DFT results

1. In5Sn (C2/m): LAK density of states within about 0.2 eV of the Fermi energy 0.441 states/eV per atom
2. InGaSb2 (C222): r2SCAN theoretical band-gap energy 0.00 eV; vs experimental value: Ga0.5In0.5Sb (alloy, F-43m): band gap = 0.34 eV
3. CdIn2Se2Te2 (C2), +3% uniaxial deformation along [100], cell otherwise fixed: HSE06 theoretical band-gap energy 1.34 eV
4. GaInO6Y2 (R3): MACE-MPA-0 (machine-learned potential) lowest q = 0 optical phonon frequency ν_opt (minus sign if imaginary) 131.3 cm-1
5. Li2Se2V (P-4m2), P-4m2 ordered phase, 67% dissimilar pairs: PBEsol magnetization M 0.60 μ_B/atom
6. N3Nb2Ta (P21/m), +2% strain applied along the [001] axis: r2SCAN density of states within about 0.4 eV of the Fermi energy 0.402 states/eV per atom, elastic strain energy 0.528 meV per atom, σ (uniaxial, tension positive) 0.165 GPa
7. AgCu3O2 (R-3m): PBEsol enthalpy of formation -0.35 eV/atom
8. CdSrNF (R3m): SevenNet-0 (machine-learned potential) (remark: doubtful: it relaxed to a cell whose proportions differ from the given one's by over 8%) C44 3.83 GPa, Poisson's ratio (Voigt–Reuss–Hill average) 0.321